Simulation summary

Formula; System; Method; Remark; Change in formation energy at -2% biaxial strain in the (001) plane in the most favourable orientation (charge -1, Fermi level at the valence band top) [meV]
Si; Au–F complex (Au_Si–F_i), most stable geometry for each charge state; HSE; it may have changed its form; 82